Simulation summary

the transition state in the aqueous oxidation of the Ge-H bond of GeH2(GeH3)-H (a cluster model of germanium) by H2SO5, 3 further explicit waters, etchant at 1 mol/L, its parts already together, one-step oxidation; at this point: Ge-O forms, H-O forms, Ge-H breaks, O-O breaks and H transfer by B3LYP-D4/C-PCM -> Ge–H(leaving group) distance 1.630 angstrom, absolute value of the imaginary frequency 784 cm⁻¹, internuclear distance of the nascent Ge–O bond 3.019 angstrom, angle between the incoming and leaving groups at the reaction center 9 degrees
transition state in the aqueous oxidation of the Ge-H bond of Ge(SiH3)3-H (a cluster model of SiGe) by H2O2 with HCl, 3 further explicit waters, etchant at 1 mol/L, its parts already together, one-step oxidation; at this point: Ge-O forms, H-O forms, Ge-H breaks, O-O breaks and H transfer by B3LYP-D4/C-PCM -> Ge–H(leaving group) distance 1.620 angstrom, absolute value of the imaginary frequency 777 cm⁻¹, internuclear distance of the nascent Ge–O bond 3.035 angstrom, angle between the incoming and leaving groups at the reaction center 11 degrees